compound, system, functional, remark, result
bare Si(001)-2×1 surface, "reaction PH3(g) → PH2* + H* (dissociative adsorption) at neighbouring atoms of two dimers in one row (bare Ge and bare Ge), periodic surface cell, 2.36 nm²", transition-state theory on HSE06-D3(BJ)//r2SCAN+rVV10, r2SCAN+rVV10 missed its lab check on barriers; a higher saddle may lie on the way; the adsorbed state is at another site; the path was followed in a higher electronic state, log10 of the rate constant in s⁻¹ from the adsorbed state at 400 °C 4.2; log10 of the rate constant in s⁻¹ from the adsorbed state at 600 °C 6.1; log10 of the rate constant in s⁻¹ from the adsorbed state at 800 °C 7.3; log10 of the rate constant in s⁻¹ from the adsorbed state at 1000 °C 8.1
α-cristobalite SiO2(101) with 4.9 single silanols per nm², "reaction O-SiMe3* + BCl3 → O-BCl2* + SiMe3Cl (inhibitor's displacement; following O-H* + SiMe3(NMe2) → O-SiMe3* + HNMe2; the grafted Si is bonded to one O of the surface), 1.63 nm² cell", transition-state theory on ωB97M-V//r2SCAN+rVV10, not checked against measurements, log10 of the rate constant in s⁻¹ from the adsorbed state at 300 °C -4.2; log10 of the rate constant in s⁻¹ from the adsorbed state at 400 °C -1.9
otherwise clean Si(001)-(2×1) surface, "reaction SiH2Cl* → SiH2* + Cl* (decomposition of an adsorbed fragment; the group's Cl moves to a surface Si atom that is two bonds from its site, and its Si atom bonds to a surface Si atom that is bonded to its site) at neighbouring atoms of two dimers in one row (Si-SiH2Cl and Si-Cl), periodic surface cell, 2.36 nm²", transition-state theory on r2SCAN+rVV10, this method missed its lab check on barriers; a spin crossing wasn't calculated; its electronic state is in doubt, common logarithm of the reaction rate constant over the barrier (s⁻¹) at T = 400 °C 7.9; common logarithm of the reaction rate constant over the barrier (s⁻¹) at T = 600 °C 8.8; common logarithm of the reaction rate constant over the barrier (s⁻¹) at T = 800 °C 9.4; common logarithm of the reaction rate constant over the barrier (s⁻¹) at T = 1000 °C 9.8